{"formula": "gas-phase reaction ZnCl(NEt2) → ZnCl(NHEt) + C2H4", "xc": "transition-state theory on ωB97M(2)//PBE0-D3(BJ)", "remark": "not checked against measurements", "log10 k∞ (s⁻¹) at 200 °C": -17.4, "log10 k∞ (s⁻¹) at 300 °C": -12.0, "log10 k∞ (s⁻¹) at 400 °C": -8.1}
{"formula": "gas-phase reaction AlMe2(NEt2) → AlMe2(NHEt) + C2H4", "xc": "transition-state theory on r²SCAN-D4//PBE0-D3(BJ)", "remark": "not checked against measurements", "log10 k∞ (s⁻¹) at 200 °C": -17.3, "log10 k∞ (s⁻¹) at 300 °C": -11.9, "log10 k∞ (s⁻¹) at 400 °C": -8.1}
{"formula": "gas-phase reaction HfCl3(NHtBu) → HfCl3(NH2) + Me2C=CH2", "xc": "transition-state theory on ωB97M-V//PBE0-D3(BJ)", "remark": "not checked against measurements", "log10 k∞ (s⁻¹) at 200 °C": -15.6, "log10 k∞ (s⁻¹) at 300 °C": -10.3, "log10 k∞ (s⁻¹) at 400 °C": -6.6}
{"formula": "gas-phase reaction SiMe3(NHtBu) → SiMe3(NH2) + Me2C=CH2", "xc": "transition-state theory on r²SCAN-D4//PBE0-D3(BJ)", "remark": "not checked against measurements", "log10 k∞ (s⁻¹) at 200 °C": -18.1, "log10 k∞ (s⁻¹) at 300 °C": -12.6, "log10 k∞ (s⁻¹) at 400 °C": -8.8}
{"formula": "gas-phase reaction Si(NMe2)3(NEt2) → SiH(NMe2)3 + EtN=CHMe", "xc": "transition-state theory on PBE0-D3(BJ)", "remark": "not checked against measurements", "log10 k∞ (s⁻¹) at 200 °C": -20.8, "log10 k∞ (s⁻¹) at 300 °C": -14.9, "log10 k∞ (s⁻¹) at 400 °C": -10.8}
{"formula": "gas-phase reaction BH2(tBu) → BH3 + Me2C=CH2", "xc": "transition-state theory on ωB97M(2)//PBE0-D3(BJ)", "remark": "not checked against measurements; the saddle lies below the separated products", "log10 k∞ (s⁻¹) at 200 °C": 3.8, "log10 k∞ (s⁻¹) at 300 °C": 5.3, "log10 k∞ (s⁻¹) at 400 °C": 6.4}
{"formula": "gas-phase reaction In(iPr)3 → InH(iPr)2 + propene", "xc": "transition-state theory on r²SCAN-D4//PBE0-D3(BJ)", "remark": "not checked against measurements", "log10 k∞ (s⁻¹) at 200 °C": -1.4, "log10 k∞ (s⁻¹) at 300 °C": 0.9, "log10 k∞ (s⁻¹) at 400 °C": 2.7}
{"formula": "gas-phase reaction SiH3(SMe) → SiH2 + MeSH", "xc": "transition-state theory on ωB97M(2)//PBE0-D3(BJ)", "remark": "not checked against measurements; the saddle lies below the separated products", "log10 k∞ (s⁻¹) at 200 °C": -15.2, "log10 k∞ (s⁻¹) at 300 °C": -10.1, "log10 k∞ (s⁻¹) at 400 °C": -6.6}
{"formula": "the gas-phase reaction Zr(NMe2)3(NEt2) → Zr(NHEt)(NMe2)3 + C2H4", "xc": "transition-state theory on CCSD(T)//PBE0-D3(BJ)", "remark": "not checked against measurements", "log10 k∞ (s⁻¹) at 200 °C": -17.0, "log10 k∞ (s⁻¹) at 300 °C": -11.7, "log10 k∞ (s⁻¹) at 400 °C": -7.9}
{"formula": "gas-phase reaction Ag(OEt) → AgH + MeCHO", "xc": "transition-state theory on r²SCAN-D4//PBE0-D3(BJ)", "remark": "not checked against measurements", "log10 k∞ (s⁻¹) at 200 °C": 1.2, "log10 k∞ (s⁻¹) at 300 °C": 3.4, "log10 k∞ (s⁻¹) at 400 °C": 4.9}
{"formula": "gas-phase reaction Zr(OMe)4 → ZrH(OMe)3 + HCHO", "xc": "transition-state theory on r²SCAN-D4//PBE0-D3(BJ)", "remark": "not checked against measurements; the saddle lies below the separated products", "log10 k∞ (s⁻¹) at 200 °C": -11.9, "log10 k∞ (s⁻¹) at 300 °C": -7.2, "log10 k∞ (s⁻¹) at 400 °C": -3.9}
{"formula": "the gas-phase reaction GeMe3(NEtMe) → GeMe3(NHMe) + C2H4", "xc": "transition-state theory on ωB97M-V//PBE0-D3(BJ)", "remark": "not checked against measurements", "log10 k∞ (s⁻¹) at 200 °C": -15.5, "log10 k∞ (s⁻¹) at 300 °C": -10.5, "log10 k∞ (s⁻¹) at 400 °C": -6.9}
{"formula": "gas-phase reaction Ca(NEt2)2 → CaH(NEt2) + EtN=CHMe", "xc": "transition-state theory on r²SCAN-D4//PBE0-D3(BJ)", "remark": "not checked against measurements; the saddle lies below the separated products", "log10 k∞ (s⁻¹) at 200 °C": 2.0, "log10 k∞ (s⁻¹) at 300 °C": 5.3, "log10 k∞ (s⁻¹) at 400 °C": 6.9}
{"formula": "gas-phase reaction PEt3 → PHEt2 + C2H4", "xc": "transition-state theory on r²SCAN-D4//PBE0-D3(BJ)", "remark": "not checked against measurements", "log10 k∞ (s⁻¹) at 200 °C": -17.0, "log10 k∞ (s⁻¹) at 300 °C": -11.6, "log10 k∞ (s⁻¹) at 400 °C": -7.8}
{"formula": "gas-phase reaction Ge2H6 → GeH(GeH3) + H2", "xc": "transition-state theory on r²SCAN-D4//PBE0-D3(BJ)", "remark": "not checked against measurements", "log10 k∞ (s⁻¹) at 200 °C": -5.2, "log10 k∞ (s⁻¹) at 300 °C": -1.7, "log10 k∞ (s⁻¹) at 400 °C": 0.7}
{"formula": "gas-phase reaction InMe2(NHMe) → InHMe2 + HN=CH2", "xc": "transition-state theory on PBE0-D3(BJ)", "remark": "not checked against measurements", "log10 k∞ (s⁻¹) at 200 °C": -3.0, "log10 k∞ (s⁻¹) at 300 °C": -0.2, "log10 k∞ (s⁻¹) at 400 °C": 1.7}